DFT results

[r²SCAN] a-InGaZnO4 at a low density of 5.24 g/cm³, O atom (bonded to 2 In and 2 Zn; 3.12 Å from the defect) at an O vacancy holding one H (charge +1; as H on metal; the missing O was bonded to 2 In and 1 Zn; nearest metals In at 2.0 Å, In at 2.1 Å, Zn at 2.2 Å, Zn at 3.1 Å and Ga at 3.2 Å) (remark: not checked against measurements; a learned potential made the glass; without the cell's charged background, about 0.2 eV higher per unit of positive charge; with the core hole its sign may differ): initial-state O 1s core-level binding energy shift relative to the O average in the defect-free film = 0.58 eV, initial-state O 1s core-level binding energy shift relative to the same atom in the defect-free structure = 0.02 eV
[r²SCAN] TiN (space group Fm-3m), constant hydrostatic P = −2 GPa, tension ∥ [100], other σ_ij relaxed, σ and ε referenced to the state under P alone: separation of the titanium–nitrogen neighbours most extended by the load at 0% applied tensile strain = 2.121 Å, separation of the titanium–nitrogen neighbours most extended by the load at 1% applied tensile strain = 2.142 Å, separation of the titanium–nitrogen neighbours most extended by the load at 2.5% applied tensile strain = 2.174 Å, separation of the titanium–nitrogen neighbours most extended by the load at 5% applied tensile strain = 2.227 Å, separation of the titanium–nitrogen neighbours most extended by the load at 7.5% applied tensile strain = 2.280 Å
[harmonic transition-state theory on r2SCAN+rVV10//rev-vdW-DF2] reaction Pt(MeCp)(CH3)3* → Pt(CH3)3* + (MeCp)* on Pt(111) (remark: the same calculation in rev-vdW-DF2 missed its lab check on barriers): log10 of the rate constant of the forward reaction in s⁻¹ at 200 °C = 8.6, log10 of the rate constant of the forward reaction in s⁻¹ at 300 °C = 9.3, log10 of the rate constant of the forward reaction in s⁻¹ at 400 °C = 9.8, log10(k_rev/s⁻¹) at 300 °C, per site at unit coverages = -12.7, log10 of the fraction of gas-phase collisions with the surface that lead to reaction at 300 °C = 0.0
[r²SCAN] alpha-quartz SiO2 (space group P3221), interstitial Si, charge +4 (remark: such values missed their lab check; an unsure alignment): initial-state ΔE_B(O 1s) w.r.t. perfect crystal (avg. of 2 atoms at r = 1.9 Å from defect center, lower-valued of 2 site types at this r) = 3.72 eV, O 1s BE shift vs. defect-free bulk in the initial-state approximation (single atom 1.9 Å from the defect centre, higher-valued of 2 environments at this distance) = 3.85 eV, initial-state O 1s core-level binding energy shift relative to the pristine crystal for an atom 2.0 Å from the defect center = 3.78 eV, initial-state O 1s core-level binding energy shift relative to the pristine crystal for an atom 3.6 Å from the defect center = 3.14 eV, initial-state ΔE_B(O 1s) w.r.t. perfect crystal (avg. of 2 atoms at r = 3.8 Å from defect center, lower-valued of 2 site types at this r) = 5.60 eV, initial-state O 1s core-level binding energy shift relative to the pristine crystal, averaged over 2 atoms at 3.8 Å from the defect center (higher value of 2 inequivalent site types at that distance) = 5.67 eV
[DD-r2SCAN] HfO2 (space group Pca21), hafnium vacancy defect (v_Hf), spin state with total moment 0 μB for defect charge -2 and 1 μB for defect charge -3, metastable form of the defect at charge -3 (remark: a lower electronic state was found; one charge is never the lowest (negative U); one vibration describes it poorly; such values missed their lab check): Huang–Rhys factor S for relaxation in charge state -2 from the geometry of charge state -3 = 35, accepting-mode phonon energy ħΩ for charge state -2, along the -2/-3 configuration coordinate = 83 meV, accepting-mode phonon energy ħΩ for charge state -3, along the -2/-3 configuration coordinate = 48 meV
[PBEsol + Boltzmann transport with a constant mean free path] YPd (space group Cmcm), relaxed using the r2SCAN functional, a the shortest axis and b the longest (remark: the same calculation in r2SCAN missed its lab check; the mean Hall coefficient's sign depends on the scattering that is assumed; so anisotropic that a polycrystal's value can lie far from the mean): normal Hall coefficient at 295 K (low field along a, negative for n-type conduction) = -0.216 ×10⁻¹⁰ m³/C, ordinary Hall effect (OHE) coefficient in a weak b-axis magnetic field at 295 K (negative for electrons) = 0.448 ×10⁻¹⁰ m³/C, weak-field ordinary Hall constant at 295 K for a c-axis field (positive if hole-like) = 0.352 ×10⁻¹⁰ m³/C, ordinary Hall coefficient R_0 in the weak-field limit at 295 K, averaged over directions (negative for electron-like carriers) = 0.195 ×10⁻¹⁰ m³/C
[rev-vdW-DF2] surface reaction MoO(ads) → Mo(ads) + O(ads) on Si-terminated Mo5Si3(110) (remark: the saddle has no imaginary mode on a rigid slab): Mo-O separation at the saddle point for the dissociating bond = 3.71 Å, net Bader charge on the adsorbate in the activated complex = -0.94 e, ZPVE correction to the forward barrier height = -0.02 eV
[B3LYP-D4/C-PCM with no outer waters] aqueous [ZrCl6]²⁻, octahedral, singlet: harmonic frequency of the highest-energy normal mode = 305 cm^-1